DFT results

Si40C44H60 model of a-SiC:H at 42 at% H, reaction Si-CH3 + H2O → Si-OH + CH4 of one molecule with one Si-CH3 bond, at one 1.89 Å bond picked as typical, with the attacked Si bonded to 4 C, and the leaving C to 3 H and 1 Si at angles of 104°, 109° and 122° to the bond, before the molecule comes | r2SCAN+rVV10 (remark: the glass is a bond-switching model) | net Bader charge of the silicon atom under attack 2.79 e | q_Bader(leaving C) -0.72 e
hydrogenated amorphous silicon carbonitride (SiCN:H) with 39% H (modelled as Si36N22C28H54), reaction Si-N + NH3 → Si-NH2 + H-N of one molecule with one Si-N bond, at one 1.77 Å bond picked as typical, with the attacked Si bonded to 1 N and 3 C, and the leaving N to 3 Si at angles of 113° and 119° to the bond, in the product | r2SCAN+rVV10 (remark: the glass is a bond-switching model) | net Bader charge of the silicon atom under attack 2.83 e | q_Bader(leaving N) -2.12 e | Bader charge on the N atom of the molecule -1.56 e | net atomic charge of the transferred H from Bader analysis 0.53 e
organosilicate glass (SiCOH) with CH3/Si = 2/3 (Si27C18O45H54 model), reaction Si-O + HBr → Si-Br + H-O of one molecule with one Si-O bond, for one 1.62 Å bond taken as typical, leaving O linking 2 Si at 139°, attacked Si 4-fold coordinated by O, before uptake of the gas molecule | r2SCAN+rVV10 (remark: the glass is a bond-switching model) | net Bader charge of the silicon atom under attack 3.26 e | q_Bader(leaving O) -1.65 e
amorphous SiO2 with one OH group per six Si atoms (Si36O75H6 model), reaction Si-OH + H2 → Si-H + H2O of one molecule with one Si-OH bond, at one 1.62 Å bond picked as typical, with the attacked Si bonded to 4 O, and the leaving O to 1 H and 1 Si at an angle of 124° to the bond, with the molecule beside it, before it reacts | r2SCAN+rVV10 (remark: the glass is a bond-switching model) | net Bader charge of the silicon atom under attack 3.26 e | q_Bader(leaving O) -1.44 e | Bader effective charge of the attacking H atom from the molecule 0.00 e | net atomic charge of the transferred H from Bader analysis 0.00 e
amorphous SiOCN with 11% H (modelled as Si40O40N18C10H14), reaction Si-C + H2 → Si-H + H-C of one molecule with one Si-C bond, at one 1.98 Å bond picked for a low transition state, with the attacked Si bonded to 2 O, 1 N and 1 C, and the leaving C to 2 H and 2 Si at angles of 97°, 109° and 140° to the bond, with the molecule beside it, before it reacts | r2SCAN+rVV10 (remark: the glass is a bond-switching model) | net Bader charge of the silicon atom under attack 3.04 e | q_Bader(leaving C) -1.33 e | Bader effective charge of the attacking H atom from the molecule 0.03 e | net atomic charge of the transferred H from Bader analysis -0.02 e
fluorosilicate glass (SiOF) with 7% F (modelled as Si36F8O68), reaction Si-F + NH3 → Si-NH2 + HF of one molecule with one Si-F bond, at one 1.58 Å bond picked for a low product, with the attacked Si bonded to 1 F and 3 O, and the leaving F to 1 Si, at the transition state | r2SCAN+rVV10 (remark: the glass is a bond-switching model) | net Bader charge of the silicon atom under attack 3.23 e | q_Bader(leaving F) -0.82 e | Bader charge on the N atom of the molecule -1.54 e | net atomic charge of the transferred H from Bader analysis 0.60 e
SiO2 (amorphous), reaction Si-O + H2 → Si-H + H-O of one molecule with one Si-O bond, pre-reaction complex at a representative 1.63 Å Si–O bond, attacked Si coordinated by 4 O, leaving O by 2 Si at 142° to that bond | r2SCAN+rVV10 (remark: a learned potential made the glass) | net Bader charge of the silicon atom under attack 3.28 e | q_Bader(leaving O) -1.63 e | Bader effective charge of the attacking H atom from the molecule -0.01 e | net atomic charge of the transferred H from Bader analysis 0.01 e
phosphosilicate glass (PSG) with P:Si = 1:8 (Si32P4O74 model), reaction Si-O + HCl → Si-Cl + H-O of one molecule with one Si-O bond, transition state for attack on a representative 1.62 Å Si–O bond, attacked Si coordinated by 4 O, leaving O by 2 Si at 141° to that bond | r2SCAN+rVV10 (remark: the glass is a bond-switching model; other bonds change too; the highest of 2 saddles) | net Bader charge of the silicon atom under attack 3.25 e | q_Bader(leaving O) -1.49 e | Bader charge on the Cl atom of the molecule -0.72 e | net atomic charge of the transferred H from Bader analysis 0.61 e
hydrogenated amorphous silicon nitride (SiN:H) with 20% H (modelled as Si44N62H26), reaction Si-H + HF → Si-F + H2 of one molecule with one Si-H bond, at one 1.49 Å bond picked as typical, with the attacked Si bonded to 1 H and 3 N, and the leaving H to 1 Si, in the product | r2SCAN+rVV10 (remark: the glass is a bond-switching model) | net Bader charge of the silicon atom under attack 3.13 e | Bader charge on the F atom of the molecule -0.87 e
OSG network (SiCOH) of composition Si32C16O48H32 whose bridging units are 25% CH2, reaction Si-C + HCl → Si-Cl + H-C of one molecule with one Si-C bond, at one 1.9 Å bond picked for a low product, with the attacked Si bonded to 1 O and 3 C, and the leaving C to 2 H and 2 Si at angles of 108°, 109° and 117° to the bond, in the product | r2SCAN+rVV10 (remark: the glass is a bond-switching model) | net Bader charge of the silicon atom under attack 2.96 e | q_Bader(leaving C) -0.76 e | Bader charge on the Cl atom of the molecule -0.76 e | net atomic charge of the transferred H from Bader analysis 0.02 e
Si2N2O (amorphous), reaction Si-N + NH3 → Si-NH2 + H-N of one molecule with one Si-N bond, at one 1.87 Å bond picked for a low product, with the attacked Si bonded to 1 O and 3 N, and the leaving N to 3 Si at angles of 89° and 153° to the bond, with the molecule beside it, before it reacts | r2SCAN+rVV10 (remark: a learned potential made the glass) | net Bader charge of the silicon atom under attack 3.12 e | q_Bader(leaving N) -2.26 e | Bader charge on the N atom of the molecule -1.42 e | net atomic charge of the transferred H from Bader analysis 0.45 e
methylated silica glass (SiCOH) with equal numbers of methyl groups and Si atoms (simulation cell Si22C22O33H66), reaction Si-O + HBr → Si-Br + H-O of one molecule with one Si-O bond, single representative site, Si-O length 1.63 Å, attacked Si coordination 3 O + 1 C, leaving O coordination 2 Si, Si-O-Si angle 133 deg, intact molecule beside the bond | r2SCAN+rVV10 (remark: the glass is a bond-switching model) | net Bader charge of the silicon atom under attack 3.14 e | q_Bader(leaving O) -1.63 e | Bader charge on the Br atom of the molecule -0.23 e | net atomic charge of the transferred H from Bader analysis 0.22 e